Calculated properties

With DFT-HSE06, we obtain for a (100) slab of SrRhSn [P4/nmm, #129] (d_slab = 13.4 Å) a calculated band gap of 0.0 eV.

Calculations on InGa2N2As [Imm2, #44] with DFT-HSE06 yield a density of states within about 0.2 eV of the Fermi energy of 0.073 states/eV per atom.